DFT results

| Compound | Space group | System | Theory | Remark | Result |
|---|---|---|---|---|---|
| nitrogen vacancy near the interface of (11̄00)-oriented GaN with SiO₂ | - | 0.6 Å into the GaN from interface 2, at a site bonded to 3 Ga + 1 Si, Fermi level at the VBM of GaN, against N2 molecules | r2SCAN meta-GGA | one site in one model; the defect moves or rebonds away from this site; includes a wider rearrangement of the stack; not converged with the cell's size; not checked against measurements | formation energy of the +3 charge state 0.02 eV; formation energy of the +2 charge state 0.97 eV |
| a-Ga₂O₃ | - | Ga atom (neighbours O at 1.87, 1.93 and 1.96 Å; nearest metal Ga at 3.16 Å; 1.71 Å from the defect) with the most spin in its sphere at an O vacancy (charge +1; the missing O was bonded to 3 Ga; nearest metals Ga at 1.7 Å, Ga at 2.5 Å, Ga at 2.6 Å, Ga at 3.6 Å and Ga at 3.6 Å) | LAK on r²SCAN geometries | not checked against measurements; a learned potential made the glass; the isotropic part lacks core polarization; this form is never the stable one in HSE06 | ⁶⁹Ga isotropic hyperfine coupling constant 4479 MHz; ⁶⁹Ga hyperfine tensor eigenvalue closest to zero 4399 MHz; intermediate-magnitude principal value of the ⁶⁹Ga hyperfine tensor 4399 MHz; principal value of A(⁶⁹Ga) with the largest magnitude 4639 MHz |
| the aqueous cleavage of the Si-Ge bond of SiH2(GeH3)-GeH3 (a cluster model of SiGe) by HF with acetic acid | - | 3 further explicit waters, etchant at 1 mol/L, its parts already together, associative path | r²SCAN-D4/SMD//B3LYP-D4 | this method missed its lab check | Gibbs energy change ΔG for forming the prereaction complex from the separated reactants at 25 °C 32.9 kJ mol⁻¹; ΔG(separated reactants → TS1) for Si-F formation with 2 H transfers at 25 °C 71.7 kJ mol⁻¹; ΔG(INT1, adduct) at 25 °C relative to separated reactants 73.1 kJ mol⁻¹; second-intermediate free energy referenced to the free reactants (bond broken, entering group bonded to the centre, 25 °C) 94.5 kJ mol⁻¹; ΔG_PC relative to isolated reactants (T = 25 °C) -25.8 kJ mol⁻¹ |
| transfer of the cyclo-CCHCHCHCH ligand from the Ir adatom of Ir(cyclo-CCHCHCHCH)* to the Ir(111) surface | - | - | rev-vdW-DF2 | - | Ir-C bond length in the transition state (breaking bond) 2.85 Å; magnitude of the imaginary frequency at the transition state in the rigid-slab approximation 51 cm^-1; Q_ads^TS (Bader, net) -0.34 e; zero-point energy contribution to the forward activation barrier -0.03 eV |
| the gas-phase protolysis Ni(CH2CHCH2)Cp + HCOOH → Ni(HCOO)Cp + CH3CHCH2 | - | - | PBE0-D3(BJ)//ωB97X-D3(BJ) | the same calculation in ωB97M-V missed its lab check on transition metals' reaction enthalpies | heat of reaction ΔH at 298 K -46.4 kJ mol⁻¹ |
| reaction Mo(N(CH3)2)(NH)* → Mo(HN(CH3)2)N* on Mo/N-terminated β-Mo2N(001) | - | - | harmonic transition-state theory on optB88-vdW//rev-vdW-DF2 | the same calculation in rev-vdW-DF2 missed its lab check on barriers; the program warned about an electronic state | log10(k_rev/s⁻¹) at 300 °C 1.5 |
| IrSi | Pnma, No. 62 | Nᵢ migration, N at the maximum of the energy profile for [010] diffusion, neighboring 2 Si | r2SCAN meta-GGA | - | lower local-mode energy ħω_⊥ of nitrogen transverse to the path (frozen host) 45 meV; energy ħω of the higher of the two N modes transverse to the diffusion path (frozen lattice) 121 meV |
| low-density amorphous InGaZnO₄ (5.24 g/cm³) | - | In atom (bonded to 5 O; to 6 O without the defect; 2.65 Å from the defect) at an O vacancy (charge +2; the missing O was bonded to 3 In and 1 Zn; nearest metals In at 2.4 Å, In at 2.6 Å, Zn at 2.8 Å, In at 3.2 Å and Zn at 3.3 Å) | r2SCAN meta-GGA | such values missed their lab check, which had only other elements; a learned potential made the glass; includes a lasting rearrangement of the glass | ¹¹⁵In C_Q 329 MHz; electric field gradient asymmetry parameter 0.58 |
| (0001) face of bare ruthenium | - | ordered monolayer of the alkyne C14H26 (R-C≡CH → RCC* + ½ H2, R = dodecyl), grafting density 5.29 molecules/nm², 1 per simulation cell | optB88-vdW on rev-vdW-DF2 geometries | not checked against measurements; noisy by about 0.05 eV | work function of the bare surface 5.31 eV |
| transition state for the gas-phase ligand-exchange reaction Rh(CH₂CHCH₂)₃ + AlH₃ → RhH(CH₂CHCH₂)₂ + AlH₂(CH₂CHCH₂) | - | singlet pathway, elementary step 1 of 2 | ωB97X-D3(BJ) | - | imaginary-mode wavenumber (magnitude) 226 cm^-1; length of the additional Rh-Al bond between the two reactants 3.21 Å; Rh-Al MBO (additional reactant–reactant bond) 0.13; net Hirshfeld charge on the first reactant moiety 0.40 e |
| anatase TiO2 with 1 Nd for Ti and 1 interstitial H in 8 formula units | - | lowest arrangement found, stress-free, space group P1 | r²SCAN+rVV10 | not checked against measurements | average bond length at the Ti sites 1.940 Å; minimum bond length around Ti 1.829 Å; ECN of Ti 5.7; maximum titanium offset with respect to its site in the ideal structure 0.33 Å; average bond length at the Nd sites 2.318 Å; minimum bond length around Nd 2.221 Å |
| Cl-doped amorphous In-Ga-O (one Cl_O, In:Ga = 1:1) | - | charge -1, as a chloride ion, with two electrons trapped near it, with Cl bonded to In at 2.60 Å, In at 2.63 Å, In at 2.73 Å | r2SCAN meta-GGA | a learned potential made the glass; the ion has left its site, so it's more like an interstitial near a neutral vacancy | highest harmonic vibrational frequency of the defect atoms (host fixed) 262 cm^-1; AIM charge q(Cl) of that atom -0.69 e |